DFT results

r²SCAN run on SrHI, substitutional Se impurity at the I site in a sheet, 1 in every 8 substituted (remark: doubtful) finished: electron affinity = 5.7 eV
HISS+SOC run on Ba2Se3 (I41md), (110) surface, 8.6 Å film finished: electron affinity = 2.5 eV
HSE run on (11-20)-oriented GaIn3AsSb3 surface (R3m), 8.9 Å thick film finished: electron affinity = 3.7 eV
GGA-PBEsol run on (11-20)-oriented Zn2Cd2MgSe5 surface (R3m), 8.3 Å thick film finished: electron affinity = 4.1 eV
LDA run on (100)-oriented ZnMgO2 surface (Pmmn), 9.0 Å thick film finished: electron affinity = 3.9 eV
WC run on (11-20)-oriented AlInAsSb surface (P3m1), 8.6 Å thick film finished: electron affinity = 3.7 eV
HSE run on Fe2P2O7 (P21/c), (010) surface, 4.9 Å film finished: electron affinity = 3.0 eV
rMS-RPBEl run on InP, film, in (110) orientation,, ~10 Å thick, outermost P replaced by As finished: electron affinity = 3.8 eV
r²SCAN run on (11-20)-oriented ZrCaP2 surface (R3m), 7.6 Å thick film finished: electron affinity = 3.6 eV
r2SCAN+rVV10 run on TiZr3S8 (R-3m), 2D sheet, 1-layer slab finished: electron affinity = 5.6 eV
rVV10 run on TiHfS2Se2 (Pm), 2D sheet, 1-layer slab finished: electron affinity = 5.5 eV
r²SCAN run on Sr5N2S2 (C2/m), (110) surface, 13.4 Å film finished: electron affinity = 2.2 eV
r²SCAN run on (001)-oriented AuNa2RbO2 surface (Pnnm), 10.1 Å thick film finished: electron affinity = 1.7 eV
r2SCAN+D3(BJ) run on TaScS4 (P2/m), 2D sheet, 3-layer slab finished: electron affinity = 6.0 eV
LAK run on CrOCl, 2D sheet finished: electron affinity = 4.9 eV
HISS run on ScNaK2F6, film, in (100) orientation,, ~12 Å thick, outermost F replaced by H finished: electron affinity = 1.1 eV